{"compound": "ordered Cs₂Rb₀.₅K₀.₅Sb", "space_group": "#187", "system": "neutral K antisite on the Rb site, 32-atom cell, from the pure elements", "method": "r2SCAN", "defect formation enthalpy ΔH_f [eV]": -0.1}
{"compound": "CuIr4Y2P3", "space_group": "#115", "system": "neutral V(P) defect (4-fold site), 40-atom cell, chemical potentials of the pure elements", "method": "PBEsol", "defect formation enthalpy ΔH_f [eV]": 3.2}